First-principles data

Task: estimate the rev-vdW-DF2 result for out-diffusion of B at Si-terminated C49-TiSi₂(021) (axes a < c < b, 1.2 B atoms/nm², from its most stable site up to 2.37 Å deep to that on the surface) (remark: not checked against measurements; the real surface would probably be partly covered by its own adatoms; metastable, as a structure with a displaced host atom lies lower; the saddle leads to a state with a displaced host atom; not the effective barrier, as the route passes a lower minimum that would trap the atom).
Answer: energy of the saddle point relative to the starting site, without zero-point energy 0.26 eV